We ran PBEsol on a (101)-oriented Zr4Cu3 surface (space group I4/mmm, tetragonal) (slab thickness = 12.7 Å) and found that its γ_surf is 2.15 J/m2. When HfCo4As2 (space group P4_2/mnm, tetragonal) is calculated with PBEsol (remark: without LO-TO splitting), the highest-frequency Γ mode without LO–TO splitting is 337 cm⁻¹. When a gallium dopant on a thallium site (Ga_Tl) (site 1 of 2) in FrTlCl3 (space group R-3, rhombohedral) (1/6 substitution) is calculated with PBEsol (remark: doubtful), the c-axis length is 18.79 angstrom. We ran HSE06 on a (100)-oriented HfNb2Sn surface (space group P2_1/m, monoclinic) (slab thickness = 12.7 Å) (remark: doubtful: it includes the strain energy of another functional's geometry) and found that its γ_surf is 2.29 J/m2. When neutral magnesium on the copper site (Mg_Cu) in Mg3Y2Cu (space group R-3m, rhombohedral) (calculated in a cell of 24 atoms) is calculated with r2SCAN+D3(BJ)+SOC, the D(E) averaged from about 0.4 eV below to about 0.4 eV above EF is 0.830 states/eV per atom. We ran HSE06 on the (010) surface of SrHOBr (space group C2/m) (10.6 Å film) and found that its calculated energy band gap is 5.37 eV. When Au3Ag3Ga (space group P6_3/m, hexagonal) is calculated with PBEsol, the cell parameter a is 7.561 angstrom, the c-axis length is 4.706 angstrom, the crystallographic density Dx is 14.03 g/cc, the average distance from each atom to its closest neighbor is 2.796 angstrom and the closest atom–atom distance is 2.785 angstrom. We ran MACE-MPA-0 (machine-learned potential) on AgAuCdO4 (space group P-1, triclinic) and found that its ΔHf is -0.51 eV per atom.